[r2SCAN] LuSb2O4Br (P4/mmm, #123): ΔHf = -2.12 eV per atom
[r2SCAN+rVV10] KCo2Te2 (Cmmm): calculated direct band gap = 0.55 eV
[r2SCAN] WRu3Ga2 (P-3m1, #164): cell volume per atom = 14.0 Å³/atom
[r2SCAN+U] Cs3NiO2(O2)2 (C2/m, #12): magnetization M = 0.00 μB per atom
[HSE06] Rh2O3(II)-type Al2O3: magnetization M = 0.00 μB per atom
[r2SCAN] Ag2GeTe3 (Cc, #9): cell volume per atom = 31.3 Å³/atom
[r2SCAN] MgZr2Nb5 (P4/mmm): cell volume per atom = 19.9 Å³/atom
[r2SCAN] LiYSn (Pnma, #62): density = 5.12 g cm⁻³, cohesive energy of the solid = 3.76 eV per atom, D(EF) = 0.17 per eV per atom